Computed values

LiRhIn2 (Fm-3m), r2SCAN structure; r2SCAN + spin-orbit coupling + Boltzmann transport with a constant mean free path (remark: the same calculation in r2SCAN missed its lab check); nH(295 K) from the magnitude of the mean Hall coefficient 7.87 ×10²² cm⁻³; Hall mobility at 295 K normalized to a 1 nm mean free path 0.828 cm²/Vs
NiAl (Pm-3m), Ru migration by the vacancy mechanism, on Ni's site, paired with a vacancy of Ni; RPBE on r2SCAN geometries (remark: the same calculation in r2SCAN missed its lab check); Q at fixed vacancy concentration 3.15 eV
star-C4 adsorbed on Al/Co-terminated CoAl(110), star-C4: three bare carbon atoms around a fourth; rev-vdW-DF2 (remark: this method missed its lab check; the program warned about an electronic state); ΔEf [CH4(g)/H2(g) reference] 7.84 eV
Si, complex of a substitutional aluminum impurity and a substitutional gold impurity, charge +1, spin 1/2, about Cs symmetry, nucleus: Au with 3 Si at 2.42 to 2.45 Å and 1 Al at 2.56 Å, part of the defect, 2.42 Å from the atom with the most spin; PBEsol on HSE06 geometries (remark: transition-metal guests' couplings missed their lab check); ¹⁹⁷Au isotropic hyperfine coupling constant -12.4 MHz; gold-197 anisotropic hf parameter b (A∥ = a + 2b) 11.8 MHz
Cu-doped (11-23)[1-100] symmetric tilt GB in hcp Ru, on the Ru site under the strongest compression, 1 solute/0.83 nm²; r2SCAN (remark: this method missed its lab check); E_seg relative to a substitutional site in bulk Ru (negative if bound) -0.27 eV
unsaturated bond on a Si atom bonded to three N atoms, close to the interface of Si3N4 on the polar faces of GaN, 1.0 Å into the amorphous Si3N4 from interface 2, the N face, (000-1), of GaN against Si3N4, total charge 0, reaction: Si• + HF → Si-F + H; RPBE (remark: one path at one site in one model; the released atom ends up bonded, not free; not checked against measurements); ETS − EIS 0.26 eV
a shorted capacitor of wurtzite AlN (0001) between Re(0001) electrodes, 8 cation planes thick, hcp Re strained to fit the film, abrupt single-domain model; LDA on r2SCAN+rVV10 geometries (remark: the same calculation in HSE06 missed its lab check); electron Schottky barrier height with polarization pointing away from the interface 2.21 eV; EC − EF at the interface that the polarisation points towards 2.46 eV; p-type Schottky barrier with polarisation pointing away from the interface 2.12 eV; hole barrier height for polarization directed toward the interface 1.87 eV
CuCl2(001), reaction Cu* + 2 Cl* + N2H4(g) → Cu vacancy + CuCl2(N2H4)(g) at a top Cu atom (originally bonded to 4 Cl), 1.67 nm² cell; HSE06-D3(BJ)//r2SCAN+rVV10 (remark: not checked against measurements; a lower magnetic state may exist; its electronic state is in doubt); overall energy of reaction per atom etched 2.24 eV
amorphous AlF3 (a-AlF3), reaction AlBr* + 2 F* → Al vacancy + AlF2Br(g) at a top Al atom (originally bonded to 5 F), 1.39 nm² supercell; ωB97M-V//r2SCAN+rVV10 (remark: not checked against measurements; one site of one small amorphous model); desorption energy (E_des) of the etch product 4.09 eV
tricarbonyl(1,3-cyclohexadiene)ruthenium adsorbed on amorphous Si3N4 with 4.3 NH2 and 4.3 NH per nm², adsorbed without dissociation, 0.86/nm²; HSE06-D3//r2SCAN+rVV10 (remark: not checked against measurements; one small patch, and a learned potential made the glass; the surface is metastable, as it has a lower form); E_ads (negative for stable adsorption) -0.90 eV
clean Si0.5Ge0.5(001)-2×1, band of the Si-H stretch of SiH bonded to two Cl and Si (one mode per cell) at the reacting site after the step SiH2Cl2(g) → SiHCl2* + H* (at the two atoms of one dimer (bare Si and bare Si)), 2.5 nm² surface cell; r2SCAN+rVV10 (remark: the product may have lower forms); harmonic wavenumber 2211 cm⁻¹; band position with Morse anharmonic correction 2131 cm⁻¹; ω_harm (D in place of H) 1591 cm⁻¹
diffusion of the Sc self-interstitial along the coincidence interface of Al3Sc(111) with O-terminated α-quartz SiO2(0001), matched at 3:4 surface cells, rotated by 30°, SiO2 strained by 1.7% and 1.7%; RPBE (remark: the same calculation in r2SCAN missed its lab check; an idealized interface; metastable, as the host can rebuild around the defect; a path might leave an antisite behind; may depend on the cell's width; the defect's lowest form includes an antisite, and might come apart; a lower structure may exist); migration barrier along the easiest direction, referenced to bulk 0.65 eV; migration barrier in the easiest direction minus the bulk's, plus the segregation energy -3.10 eV
gaseous OH, name: hydroxyl radical; ωB97M-V//ωB97X-D3(BJ) (remark: not checked against measurements); vertical IP 13.08 eV; adiabatic ionisation potential (AIP) 12.98 eV; vertical electron affinity EA_v 1.71 eV; vertical detachment energy (VDE) of the anion 1.71 eV
reaction Ta(N(CH3)2)2N* → Ta(N(CH3)2)N* + N(CH3)2* on N-terminated ε-TaN(10-11); rev-vdW-DF2; Ta–N distance in the transition state, breaking bond 3.60 angstrom; absolute value of the transition-state imaginary frequency, frozen slab 55 cm⁻¹; total net Bader charge of the adsorbed species in the TS geometry -0.93 e; zero-point energy correction to the forward activation energy -0.04 eV
gas-phase conversion of GeCl4 to GeCl3OCHO via protonolysis by HCOOH with release of HCl; ωB97M-V//ωB97X-D3(BJ) (remark: this method missed its lab check on activation energies); ΔH‡(298 K) relative to separated reactants on the singlet surface 71.6 kJ/mol
gas-phase electron-impact dissociative ionization e + BH(PH3) → B(PH3)⁺ + H + 2e; CCSD(T)//ωB97X-D3(BJ) (remark: not checked against measurements); 0 K thermochemical limit for the reaction 10.49 eV
low-k organosilicate glass (SiCOH) with a 1:3 CH3:Si ratio (Si30C10O55H30 supercell), reaction Si-CH3 + H2 → Si-H + CH4 of one molecule with one Si-CH3 bond, a single 1.83 Å bond, picked for its low product energy, between the attacked Si (bound to 3 O, 1 C) and the leaving C (bound to 3 H, 1 Si, angles to the bond 110°, 111°, 112°); r2SCAN+rVV10 (remark: the glass is a bond-switching model); zero-point vibrational energy correction for the pre-reactive complex with respect to the separated molecule and glass 0.12 eV; zero-point contribution to the reaction energy (referenced to the isolated molecule and the empty glass, by-product in the gas phase) 0.18 eV
adlayer of tmeda on Si-terminated CoSi2(111), 1.49 nm² cell, tmeda: tetramethylethylenediamine; rev-vdW-DF2 (remark: not checked against measurements; lies above a mixture of thinner and denser layers in rev-vdW-DF2); average E_ads at 2.0 adsorbates/nm², negative for exothermic adsorption -1.30 eV
polar orthorhombic (Pca21) HfO2 with Sc on 12.5% of the cation sites and F on 6.25% of the anion sites, stress-free, one quasi-random Hf28Sc4O60F4 cell, uniform polarization reversal with the polar and spacer layers swapping roles; LDA (remark: not checked against measurements; another path to the same state is lower); polarisation switching barrier 150.7 meV per formula unit
dissociation of SiClF3* into SiClF2* and F* on Si-terminated hexagonal MoSi2(10-11); harmonic transition-state theory on optB88-vdW//rev-vdW-DF2 (remark: the same calculation in rev-vdW-DF2 missed its lab check on barriers); log10 of the rate constant of the forward reaction in s⁻¹ at 200 °C 2.1; log10 of the rate constant of the forward reaction in s⁻¹ at 300 °C 3.8; log10 of the rate constant of the forward reaction in s⁻¹ at 400 °C 5.0; log10 of the reverse rate constant in s⁻¹ at 300 °C, per site at unit coverages 1.9; log₁₀ of the surface reaction probability per collision from the gas phase at 300 °C -9.0
monoclinic HfO2, cobalt in an interstitial position, charge +1, spin 1, about Ci symmetry, nucleus: O with 4 Hf at 2.17 to 2.27 Å, 2.61 Å from the atom with the most spin, mean of 2 alike; r2SCAN on HSE06 geometries (remark: in a test radical the isotropic part was over 25% off the all-electron value); isotropic hyperfine parameter a for ¹⁷O -8.54 MHz; A_dip(¹⁷O) (A∥ = A_iso + 2A_dip) -2.17 MHz
the gas-phase dissociative ionization e⁻ + GeFBr → GeF⁺ + Br + 2 e⁻; ωB97M-V//ωB97X-D3(BJ) (remark: not checked against measurements); 0 K thermochemical limit for the reaction 10.95 eV
anatase (TiO2), manganese in an interstitial position; r2SCAN with HSE06 band edges (remark: a lower state may be missing; less sure for a partly filled d or f shell; an unsure finite-size correction; the host's gap is unsure); (5+/4+) thermodynamic transition level above the valence band edge 1.03 eV; (5+/4+) thermodynamic transition level below the conduction band edge 2.60 eV
reaction SeHI(g) + e⁻ → SeH(g) + I⁻(g); CCSD(T)//ωB97X-D3(BJ) (remark: not checked against measurements); 0 K thermochemical limit for the reaction -1.28 eV